Computed values

1. La3Nb4C5 [Immm]: r²SCAN density 6.53 g/cm³, energy above competing phases 92 meV/atom, cohesive energy 6.72 eV/atom, states at Fermi level 0.55 per eV per atom
2. (1 0 1) HfSb2 surface [#140]: r2SCAN+rVV10 surface energy 1.25 J/m2
3. SO3 [I-42d]: HSE06 calculated least direct gap 7.68 eV
4. (0 0 1) NbTh2LaO8 surface [#121]: r²SCAN surface energy 1.09 J/m2